First-principles data

compound & space group & case & functional & remark & result \\
\hline
SnCuY & P6$_3$mc, #186 & on the lattice of YAuSn & r2SCAN meta-GGA & - & lowest q = 0 optical phonon frequency ν$_{opt}$ (minus sign if imaginary) 84.09 cm^-1 \\
PdPtAg10 & C2/m & - & rVV10 & - & D(E) averaged from about 0.4 eV below to about 0.4 eV above E$_F$ 0.276 states/eV per atom \\
ZnLiPd$_4$Ca$_4$ & C2/m, #12 & - & DFT (PBEsol) & - & D(E) averaged from about 0.2 eV below to about 0.2 eV above E$_F$ 0.428 states/eV per atom; Hill shear modulus 27.97 GPa; VRH Young's modulus 72.82 GPa; isotropic Poisson ratio (VRH) 0.302; isotropic aggregate V$_P$ 4.333 km/s; aggregate shear-wave velocity V$_S$ 2.309 km/s \\
Cd$_2$SnSiBi$_4$ & I-42m, #121 & - & DFT-LDA & without LO-TO splitting & highest phonon wavenumber at q = 0 (without LO–TO splitting) 301 cm^-1 \\